First-principles data

Within AM05+SOC, rhombohedral Cr2Ti2HfN5 [#166] (remark: not the ground state) is found to have a calculated band gap E_g of 0.00 eV.